First-principles data

We ran r2SCAN+rVV10 on tricarbonyl(cycloheptatriene)molybdenum adsorbed on a full inhibitor layer of pyridine (bound by pyridine → C5H4N* + ½ H2; 4.5 per nm²) on bare TiN(100) (1.78 nm² cell) (remark: its electronic state is in doubt) and found that its shortest distance from the molecule's O to an inhibitor's H is 2.52 Å, its height of the precursor's Mo above the undisturbed layer's top heavy atom is 3.3 Å and its net Bader charge of the adsorbed molecule is -0.28 e.
We ran r2SCAN+rVV10 on MoO2Cl2 adsorbed on a full inhibitor layer of aniline (bound by aniline → C6H6N* + ½ H2; 4.3 per nm²) on NiAl (110), bare (0.92 nm² cell) (remark: it binds more strongly between the inhibitors) and found that its shortest distance from the molecule's O to an inhibitor's H is 2.50 Å, its height of the precursor's Mo above the undisturbed layer's top heavy atom is 2.8 Å and its net Bader charge of the adsorbed molecule is -0.19 e.
When bis(acetylacetonato)dioxomolybdenum adsorbed on a full inhibitor layer of aniline (bound by aniline + OH* → C6H6N* + H2O; 4.5 per nm²) on amorphous Al2O3 surface bearing 7.2 OH groups per nm² (1.11 nm² cell) is calculated with r2SCAN+rVV10 (remark: crowded by its periodic images; one patch of a glass that a learned potential made; the slab has a lower form), the shortest distance from the molecule's O to an inhibitor's H is 2.43 Å, the height of the precursor's Mo above the undisturbed layer's top heavy atom is 2.6 Å and the net Bader charge of the adsorbed molecule is -0.03 e.
When MoO2Cl2 adsorbed on a full inhibitor layer of butanethiol (bound by BuSH → C4H9S* + H*; 4.4 per nm²) on bare NiSi(010), in the setting Pnma, whose b is the shortest axis (1.13 nm² cell) is calculated with r2SCAN+rVV10 (remark: the slab has a lower form), the shortest distance from the molecule's O to an inhibitor's H is 2.35 Å and the net Bader charge of the adsorbed molecule is -0.39 e.